First-principles data

At the DFT (r2SCAN) level, Ti$_{3}$Ta$_{2}$Mo$_{3}$ (space group Immm) shows a cell volume per atom of 16.5 A^3/atom. At the DFT (r2SCAN) level, La3Cu4Si4 (space group Immm) shows a DOS(E$_{F}$) of 0.39 per eV per atom. At the hybrid DFT (HSE06) level, Zr$_{3}$ON (space group R-3) shows a calculated energy gap of 0.00 eV. At the DFT (r2SCAN) level, Sr2PtIn2 (space group C2/m) (remark: metallic, and in good metals electrons carry most of the heat) shows a bulk/shear modulus ratio of 2.52, a v$_{l}$ of 3.13 km s⁻¹, a speed of sound (transverse waves) of 1.59 km s⁻¹, an average sound velocity of 1.79 km s⁻¹, a Debye characteristic temperature of 172 K and a κ$_{ph}$,min of 0.37 W m-1 K-1.